DFT results

TaV3Cu4 (Pmm2) by PET-OMat-S (machine-learned potential) (remark: without LO-TO splitting) -> highest zone-center phonon 278 cm-1
RuAl2 (I4/mmm), -0.5% uniaxial strain along [001] by r²SCAN -> energy relative to the unstrained cell 0.289 meV/atom, uniaxial stress, positive in tension -1.238 GPa